Simulation summary

formula; space group; case; functional; remark; surface energy [J/m²]
Zr₂Ta₃Si₄; P2₁/c, #14; (100) face; DFT-r2SCAN; -; 1.99
Sc₄HfN₄; R3̄m, #166; (101̄4) face; DFT-r2SCAN; -; 1.87
Zn₈Ge₄Si₄BiP₁₅; P1, #1; (110) face; DFT-r2SCAN; may be polar; 0.93
Na₃LaO₃; Pm3̄m, #221; (110) face; r²SCAN+rVV10; -; 0.84